Calculated properties

Compound  Space group  Theory  Remark  Energy of mixing from SiS2 and ZrS2 in the P-3m1 structure [meV/atom]
monoclinic ZrSiS4  P2/m, #10  HISS+SOC  doubtful: it includes the strain energy of another functional's geometry  150.6
trigonal ZrSi3S8  P-3m1, #164  DFT-LDA  doubtful: it includes the strain energy of another functional's geometry  118.1